Crystal & Space group & Case & Method & Unit-cell parameter a [Å] & Length of lattice vector c [Å] & Theoretical density [g/cc] & Mean nearest-neighbor separation [Å] & Shortest In–neighbor distance in the first coordination shell [Å] & Largest In–ligand distance in the first coordination shell [Å] \\
\hline
ScInO3 & R-3, #148 & biaxially strained by +0.5% in the (0001) plane & PBEsol & 5.484 & 15.14 & 5.251 & 2.075 & 2.184 & 2.193 \\